When a neutral Cu interstitial in grattarolaite (Fe3PO7) [R3m] (33-atom cell, from the pure elements) is calculated with PBE (remark: not the ground state; doubtful), the E_f is 0.79 eV.
When a neutral vacancy on the Ge sublattice (V_{Ge}) (site 4 of 5) in Ge₅Si₇ [P3m1] (36-atom cell, Si-rich) is calculated with PBEsol, the E_f is 3.14 eV.
When a neutral Ni-on-Al antisite defect (Ni_{Al}) (site 3 of 4) in Al₄Cu₂Ni [R3m] (28-atom cell, from the pure elements) is calculated with MACE-MPA-0 (machine-learned potential), the E_f is -0.72 eV.
When a neutral C self-interstitial (Cᵢ) in Nb₅C₂N₃ [Cm] (30-atom cell, from the pure elements) is calculated with r2SCAN, the E_f is 1.90 eV.